DFT results

## 4H-SiC, substitutional chlorine on the carbon site, 4H polytype, hexagonal (h) C site, charge -1, no free-carrier scattering, averaged over directions
PBEsol (partly with r²SCAN force constants) + T-matrix and Boltzmann transport results
remark: the same calculation in r2SCAN missed its lab check on dopants that give free carriers; the defect's scattering is probably a little low; from a small supercell, whose images affect the defect strongly
lattice thermal conductivity at 300 K (1e17 defects/cm³): 424 W/(m K)
lattice thermal conductivity at 300 K (1e18 defects/cm³): 412 W/(m K)
lattice thermal conductivity at 300 K (1e19 defects/cm³): 336 W/(m K)
lattice thermal conductivity at 300 K (1e20 defects/cm³): 187 W/(m K)
lattice thermal conductivity at 300 K (1e21 defects/cm³): 86.3 W/(m K)